GeSi2N4 (P21/m), (010) surface, 4.4 Å film by PBE (remark: doubtful: it includes the strain energy of another functional's geometry) => surface energy γ 2.6 J/m2
HfZrN2 (P4/mmm), (110) surface, 9.1 Å film by LDA (VWN) (remark: doubtful: it includes the strain energy of another functional's geometry) => surface energy γ 1.9 J/m2
(101̄0) Co₂NiSi₆ surface (P3̄m1), 6.5 Å film by PBEsol => surface energy γ 2.1 J/m2
δ′-Ti2N (I41/amd), (001) surface, 6.6 Å film by r2SCAN (remark: doubtful: it includes the strain energy of another functional's geometry) => surface energy γ 2.0 J/m2
(112̄0) Al₄PAs₂Sb surface (R3m), 4.1 Å film by PBE => surface energy γ 0.5 J/m2
Li2HCl (R-3m), (11-20) surface, 5.0 Å film by PBEsol => surface energy γ 0.4 J/m2
(0 0 1) ramsdellite manganese(IV) oxide surface, 9.2 Å film by PET-OMat-S (machine-learned potential) (remark: not the ground state) => surface energy γ 0.7 J/m2
(1 1 0) γ-titanium monoaluminide surface (P4/mmm), 7.9 Å film by PBEsol => surface energy γ 1.8 J/m2